Simulation summary

Calculations on single In atom on freestanding 1H-WSe₂ monolayer with two adjacent Se vacancies in the top Se layer (adsorption minimum, atom coming from beneath the sheet) with r2SCAN+rVV10 yield a net atomic charge of In from Bader analysis of 0.67 e, a Hirshfeld moment on In of 0.00 μB, a M_tot of 1 μB and a r_min(In–Se) of 2.95 Å. With transition-state theory on r2SCAN+rVV10, we obtain for the reaction RuCpEt(CO)2 → RuC9H10O2* (in which the surface's Si-N bond parts; RuCpEt(CO)2 = dicarbonyl(cyclopentadienyl)(ethyl)ruthenium) at a full inhibitor layer of acetylacetone (enol) (bound by Hacac + NH2* → C5H7O2* + NH3; 3.4 per nm²) on a-Si₃N₄ with 4.3 NH₂/nm² and 4.3 NH/nm² (1.16 nm² surface unit cell, gas-phase pressure of 10 Pa) (remark: not checked against measurements; from a constrained structure, not a true saddle; its edge-sharing tetrahedra may be unusually reactive; one patch of a glass that a learned potential made; the final products' energy is unknown; the slab has a lower form; with estimated vibrations) a log10 of the site-normalised net rate (s⁻¹) at 150 °C, parallel reactions not considered of -59.5, a log10 of the site-normalised net rate (s⁻¹) at 250 °C, parallel reactions not considered of -48.6 and a log10 of the site-normalised net rate (s⁻¹) at 350 °C, parallel reactions not considered of -41.2. With rev-vdW-DF2//r2SCAN+rVV10, we obtain for the reaction OH(surface) + 1/2 F2(g) → F(surface) + 1/2 O2(g) + 1/2 H2(g) on α-cristobalite SiO₂(101) with 4.9 single silanols per nm², after replacing 0.6 OH per nm² by F (1.63 nm² surface cell) (remark: not checked against measurements) a mean energy change of the reaction on going from zero to this coverage of -0.60 eV. With harmonic transition-state theory on rev-vdW-DF2, we obtain for the reaction CHCHCCCHCHC* → CCHCHC* + CHCHC* on Ir(211) (remark: this method missed its lab check on barriers) a base-10 logarithm of the forward reaction rate constant in s⁻¹ at 200 °C of 0.8, a base-10 logarithm of the forward reaction rate constant in s⁻¹ at 300 °C of 3.0, a base-10 logarithm of the forward reaction rate constant in s⁻¹ at 400 °C of 4.5 and a lg(k_rev/s⁻¹) at 300 °C, site-normalised, unit coverages of -3.9. Calculations on a Ta atom (bonded to H and 5 Cl) of intact adsorbed TaCl5 on dimerized Si(100) (2×1) with a monolayer of H, one on each dimer atom (surface coverage 0.85 nm⁻²) with r2SCAN ΔSCF on r2SCAN+rVV10 geometries (remark: not checked against measurements; less sure, as electrons probably drifted into a level that the hole pulls down; less sure for a transition metal in a compound) yield a Ta 4f7/2 binding energy shift relative to Ta bonded to 5 Cl in gas-phase TaCl₅ of -2.20 eV and an electronic relaxation part of the tantalum 4f7/2 XPS shift, referenced to Ta attached to 5 Cl in TaCl₅ vapour of -1.69 eV. With DD-RSH-CAM, we obtain for an interstitial Au atom (Auᵢ) in cubic In₂O₃ (remark: a lower state may be missing; spin-orbit coupling matters here, and is left out; less sure for a partly filled d or f shell; a charge may not be stable; an unsure finite-size correction; the carriers may be the host's own; the host's gap may be too wide; this method missed its lab check) a (4+/5+) CTL above the VBM of 0.09 eV and a (4+/5+) CTL below the CBM of 3.59 eV. With GGA-PBEsol, we obtain for randomly placed Ru vacancies in RuAl [Pm3̄m] (c = 11.8/100 per lattice site, or 24% relative to Ru sites only) a crystallographic density Dx of 6.71 g/cm3 and a volume dilatation referred to a perfect lattice of as many sites (uncertain by no less than 0.5 percentage points) of -2.2 %. Calculations on the reaction O-H* + Ru(EtCp)(NC4H4) → O-Ru(NC4H4)* + EtCpH (Ru(EtCp)(NC4H4) = (ethylcyclopentadienyl)(pyrrolyl)ruthenium) on amorphous MoO₃ with an OH density of 4.1 nm⁻², as a model of native Mo oxide (1.46 nm² supercell) with r2SCAN+rVV10 (remark: one patch of a glass that a learned potential made) yield a d_Ru-O (new bond, product state) of 1.97 Å. With LAK on r2SCAN geometries, we obtain for an O atom (neighbours Zn at 1.91 Å (which has 4 O), Zn at 1.92 Å (3 O), Zn at 2.12 Å (5 O), Zn at 2.15 Å (5 O); 3.43 Å from the defect) at an O vacancy (charge +1; the missing O was bonded to 1 In and 3 Zn; nearest metals Zn at 1.9 Å, Zn at 2.0 Å, Zn at 2.4 Å, In at 2.6 Å and Zn at 3.1 Å) in amorphous indium zinc oxide with an atomic In:Zn ratio of 1:3 (remark: a learned potential made the glass; it may ionize in a larger cell; this form is never the stable one in HSE06) a spin-up minus spin-down s-electron count in the atomic PAW sphere of 0.002 electrons and a p-electron spin moment of the atom within its PAW sphere of 0.034 electrons. Calculations on the reaction 11/2 [Al(N(CH3)2)3]2(g) + 2 TaF5(g) → Ta2Al(s) + 10 Al(N(CH3)2)2F(g) + 13 CH3NCH2(g) + 13/2 H2(g) with optB88-vdW//rev-vdW-DF2 (remark: this method missed its lab check, putting depositions too far uphill) yield a ΔEel for the reaction of 26.96 eV, a free energy of reaction, ΔGr, at 200 °C and a partial pressure of 1 bar for each gas of 6.48 eV, a free energy of reaction, ΔGr, at 300 °C and a partial pressure of 1 bar for each gas of 2.77 eV and a free energy of reaction, ΔGr, at 400 °C and a partial pressure of 1 bar for each gas of -0.94 eV. Calculations on gaseous Fe(CO)3(OH2)⁺ (quartet, cation of: aquatricarbonyliron) with PBE0-D3(BJ)//ωB97X-D3(BJ) (remark: a ground state's spin is unsure) yield a relative electronic energy of the doublet state (quartet = 0) of 0.19 eV. Calculations on Ga on Zn's site next to a vacancy of In in InGaZnO4 [P2/m] (Ga and Zn ordered in rows, charge -1, spin 1/2, on the In site with 6 O at a mean 2.19 Å, about Cs symmetry, nucleus: O with 1 Zn at 2.02 Å and 2 In at 2.22 to 2.23 Å, with the most spin) with r2SCAN on HSE06 geometries yield a CQ(¹⁷O) of -12.3 MHz and a spin-up minus spin-down electron count in the atom's Voronoi cell of 0.804 electrons. With scalar-relativistic MP2, we obtain for an isolated V⁰–Tl⁰ atom pair (head-on impact, CM-frame energies, lowest electronic state obtained) (remark: not checked against measurements; lacks spin-orbit coupling, which matters here) a closest-approach distance at 1 eV of 2.139 Å, a closest-approach distance at 3 eV of 1.968 Å, a closest-approach distance at 10 eV of 1.717 Å, a closest-approach distance at 30 eV of 1.447 Å and a closest-approach distance at 100 eV of 1.143 Å. Calculations on substitutional vanadium in cubic diamond (C) (charge state +1, off-center V, free-carrier scattering neglected, defect concentration 1×10²⁰ cm⁻³) with r2SCAN + T-matrix and Boltzmann transport (remark: this method missed its lab check on dopants that give free carriers) yield a mean phonon-defect scattering rate at 4 THz (mass perturbation only) of 0.55 ns⁻¹, a mean phonon-defect scattering rate at 6 THz (mass perturbation only) of 3.9 ns⁻¹, a mean phonon-defect scattering rate at 8 THz (mass perturbation only) of 22 ns⁻¹, a mean phonon-defect scattering rate at 12 THz (mass perturbation only) of 350 ns⁻¹, a mean phonon-defect scattering rate at 16 THz (mass perturbation only) of 99 ns⁻¹ and a mean phonon-defect scattering rate at 24 THz (mass perturbation only) of 73 ns⁻¹. Calculations on a freestanding HfO₂ membrane with (111) faces and 2 cation layers, derived from the monoclinic P21/c polymorph (O → 2 F substitution, 4 per 49 Å² on each side) with r2SCAN+rVV10 (remark: not checked against measurements; it may have no barrier to the lower form; only metastable) yield an average bond length d_avg in cation layer 1 from the surface (mean of both sides of the slab) of 2.074 Å. Calculations on cleavage on the (11-20) plane of AlN [P6₃mc] (hexagonal wurtzite, split between atomic layers originally 1.55 Å apart, Al and N in both surface layers) with r2SCAN+rVV10 on r2SCAN geometries (remark: not checked against measurements) yield a relaxed cleavage energy (sum over both faces, 1×1 cell) of 5.47 J m⁻², an unrelaxed work of separation (both surfaces combined) of 6.41 J m⁻² and a maximum traction under rigid separation (estimated at the r2SCAN peak-traction opening) of 46.7 GPa. Calculations on the reaction Ru(cymene)(tmm)(g) + 28 H2O(g) → Ru(s) + 14 CO2(g) + 38 H2(g) (cymene: p-cymene, tmm: trimethylenemethane) with rev-vdW-DF2 (remark: this method missed its lab check, putting depositions too far uphill) yield a ΔEel for the reaction of 13.39 eV, a free energy of reaction, ΔGr, at 200 °C and a partial pressure of 1 bar for each gas of -5.12 eV, a free energy of reaction, ΔGr, at 300 °C and a partial pressure of 1 bar for each gas of -7.57 eV and a free energy of reaction, ΔGr, at 400 °C and a partial pressure of 1 bar for each gas of -10.13 eV. Calculations on the gas-phase ligand exchange Ir(acac)(CO)2 + Si2H6 → IrH(CO)2 + CH3C(O)CHC(CH3)OSiH2SiH3 (acac: acetylacetonate) with PBE0-D3(BJ)//ωB97X-D3(BJ) (remark: not checked against measurements) yield a relative enthalpy ΔH of the singlet TS in step 2 of 2 at 298 K (separated reactants as zero) of 92.0 kJ mol⁻¹. With r2SCAN meta-GGA, we obtain for a Co-for-Si substitution (CoSi) in 4H-SiC (lowest formation energy configuration for each q) (remark: the spin is unsure; not checked against measurements) a relaxation volume at charge -1, Fermi level at the top of the valence band of 3.4 Å3, a trace of the relaxation volume tensor for q = -1, EF at the CBM of 3.1 Å3, a formation energy shift per percent of tensile biaxial (001) strain, q = -1, at EF = EV of -54 meV/%, a dE_f/dε for uniaxial stress ∥ [100] (ε > 0 in tension, q = -1, EF = E_VBM, min. over orientations) of -28 meV/% and a maximum strain derivative of the defect formation energy over orientations, uniaxial tension along [100], charge state -1, Fermi level at the VBM of -9 meV/%. With HSE06 hybrid DFT, we obtain for monoclinic Hf₀.₅Zr₀.₅O₂ of space group P21/c doped with La (6.25% of cation sites) and Ti (3.12% of cation sites), compensated by vacancies on 1.56% of O sites (zero external stress, random alloy modelled by one Zr₁₅Hf₁₄La₂TiO₆₃ SQS) (remark: not checked against measurements) a shortest lattice parameter of the pseudocubic cell of 5.186 Å, a length of the middle pseudocubic axis of 5.209 Å and a length of the longest pseudocubic cell edge of 5.332 Å. With r2SCAN-D4//ωB97X-D3(BJ), we obtain for an intermediate complex in the ligand exchange Ta(CH₃)₃Cl₂ + AlH₃ → TaH(CH₃)₃Cl + AlH₂Cl in the gas phase (singlet state, old and new bonds both present) (remark: not checked against measurements) a ΔH(298 K) relative to separated reactants of -88.5 kJ mol⁻¹. Calculations on a C atom (bonded to 2 H, O and C) of intact adsorbed SiMe3(OEt) on a-Al₂O₃ (7.2 OH/nm²) (surface coverage 0.90 nm⁻²) with PBEsol ΔSCF on r2SCAN+rVV10 geometries (remark: its lab check passed, but had no case like this; one small patch, and a learned potential made the glass; the surface is metastable, as it has a lower form) yield a C 1s core-level binding energy (CLBE, from the surface's pre-adsorption vacuum level, aligned to one measured peak) of 292.22 eV. Calculations on wurtzite ZnO doped with 66.7% Mg on the cation sites ((0001) film, -1% biaxial strain, one Mg₃₂Zn₁₆O₄₈ SQS, single-domain) with GGA-PBEsol (remark: the same calculation in r2SCAN+rVV10 missed its lab check) yield a piezoelectric strain coefficient d33,f of a clamped thin film, normal to the film plane of 7.79 pm/V. Calculations on the reaction Mg(acac)* + F* + Hacac(g) → Mg(acac)2* + HF(g) at a top Mg atom (originally bonded to 5 F) on MgF₂(110) (1.58 nm² surface cell) with r2SCAN+rVV10 (remark: not checked against measurements; a state may be metastable) yield an energy of reaction for ligand uptake of 0.22 eV.